DFT results

| crystal | case | functional | remark | result |
|---|---|---|---|---|
| bare, unpassivated amorphous Al2O3 | C atom (bonded to 3 H and Ga; one of 2 alike) of intact adsorbed GaMe3, coverage = 0.90/nm2 | HSE06 ΔSCF on r2SCAN+rVV10 geometries | its lab check passed, but had no case like this; one small patch, and a learned potential made the glass; partly dissociated, with a bond stretched by over 18%; at best metastable, as a reacted form is lower | BE(C 1s) relative to E_vac of the surface prior to adsorption (single-line experimental calibration) 289.72 eV |
| clean (100) surface of silicon with p(2×2) ordering of buckled dimers | C atom (in C4H10N; bonded to 2 H, N and C; one of 2 alike) of reacted Ta(NtBu)(NEt2)3 (split into C12H29N3Ta (on Si) and C4H10N (on Si)), coverage = 0.42/nm2 | r2SCAN ΔSCF on r2SCAN+rVV10 geometries | its lab check passed, but had no case like this; other products may be lower | BE(C 1s) relative to E_vac of the surface prior to adsorption (single-line experimental calibration) 290.45 eV |
| monoclinic HfO2(-111) hydroxylated to 2.3 bridged and 2.3 terminal OH groups/nm² | C atom (bonded to 3 H and N; one of 6 alike) of intact adsorbed Al(NMe2)3, coverage = 0.76/nm2 | PBEsol ΔSCF on r2SCAN+rVV10 geometries | its lab check passed, but had no case like this | BE(C 1s) relative to E_vac of the surface prior to adsorption (single-line experimental calibration) 289.66 eV |
| a-SiO2 with OH coverage of 4.1 nm⁻² | C atom (in a molecule with no bond to the surface; bonded to 3 H and Si; one of 3 alike) of intact adsorbed SiMe3(OH), coverage = 0.69/nm2 | r2SCAN ΔSCF on r2SCAN+rVV10 geometries | its lab check passed, but had no case like this; one small patch, and a learned potential made the glass; the surface is metastable, as it has a lower form | BE(C 1s) relative to E_vac of the surface prior to adsorption (single-line experimental calibration) 289.42 eV |
| In2O3(111) (bixbyite, hydroxylated, bridging OH: 3.4 nm⁻²) | C atom (in C4H12NSi; bonded to 2 H, N and C; one of 2 alike) of the adsorbed product of the step O-H* + SiH2(NEt2)2 → O-SiH2(NEt2)* + HNEt2, coverage = 0.56/nm2 | HSE06 ΔSCF on r2SCAN+rVV10 geometries | its lab check passed, but had no case like this; the product may have lower forms | BE(C 1s) relative to E_vac of the surface prior to adsorption (single-line experimental calibration) 290.03 eV |
| pristine iridium (111) substrate | C atom (bonded to 2 H, N and C; one of 4 alike) of intact adsorbed Hf(NEtMe)4, coverage = 0.63/nm2 | RPBE ΔSCF on r2SCAN+rVV10 geometries | its lab check passed, but had no case like this; a charge-transfer final state, so the main line may lie higher | C 1s binding energy (referenced to the Fermi level, calibrated to one measured line) 285.53 eV |
| bare hexagonal La2O3(0001) surface | C atom (bonded to O and Mo; one of 4 alike) of intact adsorbed Mo(CO)6, coverage = 0.83/nm2 | PBEsol ΔSCF on r2SCAN+rVV10 geometries | its lab check passed, but had no case like this; a bond of the surface opens; a little less sure, as it converged slowly | BE(C 1s) relative to E_vac of the surface prior to adsorption (single-line experimental calibration) 291.06 eV |
| bare (001) surface of C54-TiSi2 | C atom (bonded to 3 H and F) of intact adsorbed CH3F, coverage = 0.64/nm2 | r2SCAN ΔSCF on r2SCAN+rVV10 geometries | its lab check passed, but had no case like this; the thin slab distorts; the surface is metastable, as it has a lower form | C 1s binding energy (referenced to the Fermi level, calibrated to one measured line) 287.60 eV |
| Mo(110) with half a monolayer of O adsorbed at three-fold hollows in a (2×1) pattern | C atom (in C3H8N; bonded to 3 H and N) of reacted Hf(NEtMe)4 (split into C9H24HfN3 (on Mo and O) and C3H8N (on Mo)), coverage = 0.55/nm2 | PBEsol ΔSCF on r2SCAN+rVV10 geometries | its lab check passed, but had no case like this; other products may be lower | C 1s binding energy (referenced to the Fermi level, calibrated to one measured line) 285.01 eV |
| NH2- and NH-covered beta-phase Si3N4(10-10) (4.5 and 4.5 per nm², respectively) | C atom (bonded to 3 H and C; one of 2 alike) of intact adsorbed ZnEt2, coverage = 0.76/nm2 | HSE06 ΔSCF on r2SCAN+rVV10 geometries | its lab check passed, but had no case like this | BE(C 1s) relative to E_vac of the surface prior to adsorption (single-line experimental calibration) 288.63 eV |
| hydroxylated m-ZrO2(-111) slab with 4.5 bridge-bonded OH per nm² of surface | C atom (bonded to 2 H, N and C) of intact adsorbed BuNH2, coverage = 0.75/nm2 | PBEsol ΔSCF on r2SCAN+rVV10 geometries | its lab check passed, but had no case like this; a bond of the surface opens | BE(C 1s) relative to E_vac of the surface prior to adsorption (single-line experimental calibration) 290.51 eV |
| AlN (10-10) face with all top aluminum sites singly occupied by NH2 and all top nitrogen sites singly occupied by hydrogen | C atom (in C2H8AlN2; bonded to 2 H, C and Al) of the adsorbed product of the step N-AlEt2* + N2H4 → N-AlEt(NHNH2)* + C2H6 (earlier: AlEt3 monomer binds at N-H and loses Et as C2H6), coverage = 1.08/nm2 | HSE06 ΔSCF on r2SCAN+rVV10 geometries | its lab check passed, but had no case like this; the product may have lower forms | BE(C 1s) relative to E_vac of the surface prior to adsorption (single-line experimental calibration) 287.87 eV |
| Ge(100)-(2×1):H,OH with one of each on every dimer and all OH along the same edge of the row | C atom (in C9H17N2Zr; bonded to H, 2 C and Zr; one of 5 alike) of the adsorbed product of the step O-H* + ZrCp(NMe2)3 → O-Zr(C5H5)(NMe2)2* + HNMe2, coverage = 0.78/nm2 | PBEsol ΔSCF on r2SCAN+rVV10 geometries | its lab check passed, but had no case like this; the product may have lower forms | BE(C 1s) relative to E_vac of the surface prior to adsorption (single-line experimental calibration) 289.40 eV |
| pristine copper (111) substrate | C atom (bonded to H, 2 C and La; one of 15 alike) of intact adsorbed LaCp3, coverage = 1.14/nm2 | RPBE ΔSCF on r2SCAN+rVV10 geometries | its lab check passed, but had no case like this; at best metastable, as a reacted form is lower | C 1s binding energy (referenced to the Fermi level, calibrated to one measured line) 283.50 eV |
| (2×2)-O/Ru(0001) (0.25 ML, hcp hollow) | C atom (bonded to H and 2 C; one of 9 alike) of intact adsorbed Mo(C6H6)2, coverage = 0.99/nm2 | PBEsol ΔSCF on r2SCAN+rVV10 geometries | its lab check passed, but had no case like this; partly dissociated, with a bond stretched by over 18%; at best metastable, as a reacted form is lower; a bond of the surface opens | C 1s binding energy (referenced to the Fermi level, calibrated to one measured line) 284.19 eV |
| bare cubic TaN(100), distorted | C atom (bonded to 3 H and Ga, and to Ta of the surface; one of 2 alike) of intact adsorbed GaMe3, coverage 0.65 per nm² | r2SCAN ΔSCF on r2SCAN+rVV10 geometries | its lab check passed, but had no case like this; the thin slab distorts; the surface is metastable, as it has a lower form; the slab is probably too thin, so it may be 0.4 eV off | C 1s binding energy (referenced to the Fermi level, calibrated to one measured line) 284.81 eV |
| pristine titanium (0001) substrate | C atom (in CO; bonded to O, and to 3 Ti of the surface) of the adsorbed product of the step CoCp(CO)2 → Co(C5H5)(CO)* + CO*, coverage = 0.84/nm2 | PBEsol ΔSCF on r2SCAN+rVV10 geometries | its lab check passed, but had no case like this; the product may have lower forms | C 1s binding energy (referenced to the Fermi level, calibrated to one measured line) 283.89 eV |
| hydroxyl-terminated wurtzite ZnO(0001) with bridging OH at a surface density of 5.6 nm⁻² | C atom (bonded to 3 H and N; one of 4 alike) of intact adsorbed SiMe2(NMe2)2, coverage = 0.92/nm2 | PBEsol ΔSCF on r2SCAN+rVV10 geometries | its lab check passed, but had no case like this; the slab has an unscreened polarization field; the slab's own field lowers the top's lines by roughly 0.2 eV against the substrate's; a bond of the surface opens | BE(C 1s) relative to E_vac of the surface prior to adsorption (single-line experimental calibration) 288.91 eV |
| unterminated 4H-SiC(11-20) surface | C atom (in CH3; bonded to 3 H, and to Si of the surface) of reacted SiMe3(NMe2) (split into C4H12NSi (on C and Si) and CH3 (on Si)), coverage = 0.93/nm2 | PBEsol ΔSCF on r2SCAN+rVV10 geometries | its lab check passed, but had no case like this; other products may be lower | BE(C 1s) relative to E_vac of the surface prior to adsorption (single-line experimental calibration) 288.86 eV; ΔEB(C 1s) relative to the substrate line 0.76 eV |
| bare GaAs(110) | C atom (bonded to 3 H and C; one of 4 alike) of intact adsorbed Si(OEt)4, coverage 0.74 per nm² | PBEsol ΔSCF on r2SCAN+rVV10 geometries | its lab check passed, but had no case like this | BE(C 1s) relative to E_vac of the surface prior to adsorption (single-line experimental calibration) 290.35 eV |
| pristine cobalt (0001) substrate | C atom (in C2H5; bonded to 2 H and C, and to 3 Co of the surface; one of 2 alike) of the adsorbed product of the step ZnEt* → Zn* + Et* (earlier: ZnEt2 dissociates at its bond to Et), coverage = 1.19/nm2 | PBEsol ΔSCF on r2SCAN+rVV10 geometries | its lab check passed, but had no case like this; the product may have lower forms | C 1s binding energy (referenced to the Fermi level, calibrated to one measured line) 284.23 eV |
| pristine tantalum (110) substrate | C atom (in CO; bonded to O, and to 4 Ta of the surface) of the adsorbed product of the step Mo(CO)6 → Mo(CO)5* + CO*, coverage = 0.81/nm2 | RPBE ΔSCF on r2SCAN+rVV10 geometries | its lab check passed, but had no case like this; the product may have lower forms | C 1s binding energy (referenced to the Fermi level, calibrated to one measured line) 284.13 eV |
| bare Cu2O (111) substrate | C atom (bonded to H and 2 C) of intact adsorbed acetylacetone (enol), coverage = 0.81/nm2 | r2SCAN ΔSCF on r2SCAN+rVV10 geometries | its lab check passed, but had no case like this; another termination may be more stable; the surface is metastable, as it has a lower form; includes a rearrangement of the slab; less sure, as electrons probably drifted into a level that the hole pulls down | BE(C 1s) relative to E_vac of the surface prior to adsorption (single-line experimental calibration) 290.16 eV |
| pristine aluminum (111) substrate | C atom (in C11H10Co2O5; bonded to 3 H and C; one of 3 alike) of the adsorbed product of the step CCTBA → CO* + C11H10Co2O5* (CCTBA dissociates at its Co-C bond), coverage = 0.91/nm2 | RPBE ΔSCF on r2SCAN+rVV10 geometries | its lab check passed, but had no case like this; the product may have lower forms | C 1s binding energy (referenced to the Fermi level, calibrated to one measured line) 284.66 eV |